optB86b-vdW gives monoclinic Nb2ZrVB3 [Cm] (remark: doubtful: it includes the strain energy of another functional's geometry) a heat of formation of -0.38 eV/atom. rVV10 gives Se substituting for Br in PtBr2I2 [C2/m] (1 in 10) an energy of substitution of 1.58 eV. PET-OMat-S (machine-learned potential) predicts that orthorhombic La3In5 [Cmcm] has a bulk modulus B of 50 GPa. r2SCAN meta-GGA gives a neutral B interstitial in Ni7Al [Fm-3m] (32-atom cell) a maximum change in position of a host atom of 0.334 Å. DFT-LDA gives tetragonal CaMg2Au3 [P4/mmm] a D(E) averaged from about 0.4 eV below to about 0.4 eV above EF of 0.379 states/eV per atom. DFT (PBEsol) gives hexagonal PbSe [P63/mmc] a Voigt–Reuss–Hill shear modulus of 23.60 GPa, a Hill-averaged Young's modulus of 61.50 GPa, an elastic stiffness c11 of 66.45 GPa, an elastic stiffness c12 of 37.52 GPa, an elastic stiffness c13 of 42.99 GPa and an elastic stiffness c33 of 98.43 GPa. When PbSe (Fm-3m) is measured, the shear modulus is 25.3 GPa (300 K, from measured sound speeds, ultrasonic pulse-echo) and the Young's modulus is 65.2 GPa (300 K, from measured sound speeds, ultrasonic pulse-echo). r2SCAN meta-GGA predicts that silver replacing iridium (Ag_Ir) in hexagonal Ti2IrAl3 [P63/mmc] (substituted fraction x = 1/6) has a D(E) averaged from about 0.4 eV below to about 0.4 eV above EF of 0.556 states/eV per atom, a spin polarisation in the vicinity of the Fermi level of 6.62 % and a maximum atom-resolved spin moment of 1.089 μB. BEEF-vdW predicts that a neutral vacant gallium site (Va_Ga) (5-fold site) in tetragonal BaPt2Ga2 [P4/nmm] (periodic cell with 30 atoms) has a D(E) averaged from about 0.4 eV below to about 0.4 eV above EF of 0.510 states/eV per atom. rev-vdW-DF2 gives P substituting for O (3-fold site) in Zn2WO4 [C2/c] (1 in 16) (remark: doubtful: it includes the strain energy of another functional's geometry) an energy of substitution of 5.32 eV. r2SCAN meta-GGA gives monoclinic Ba2In2Bi2P (010) [C2/m] (10.8 Å slab) an average nearest-neighbour interatomic distance of 2.863 Å, a slab thickness d between the centres of the outermost atoms of 9.037 Å and a shortest nearest-neighbor distance of 2.508 Å. SCAN+rVV10 gives Cd substituting for Na in CsNa2As [Pmmn] (1 in 16) (remark: doubtful: it includes the strain energy of another functional's geometry) an energy of substitution of 0.68 eV. HSE06 hybrid DFT gives monoclinic BaSrMgSi2O7 [P21] an energy relative to the composition-weighted average of Ba2MgSi2O7 and Sr2MgSi2O7 in their P-421m forms of 1.672 meV/atom. r2SCAN meta-GGA gives triclinic Ga4Al3As7 [P1] a lattice constant a of 5.670 Å, a b of 6.948 Å and a length of lattice vector c of 8.969 Å. HSE06 hybrid DFT predicts that tetragonal HfTiCu (101) [P4/mmm] (11.7 Å slab) has a D(E) averaged from about 0.2 eV below to about 0.2 eV above EF of 0.535 states/eV per atom. HSE06 hybrid DFT gives RbK3In4Sb4H4 [R3m] a heat of formation of -0.33 eV/atom. PET-OMat-S (machine-learned potential) predicts that rhombohedral ScIn3C2S2 [R-3m] has an average volume per atom of 16.8 Å3/atom.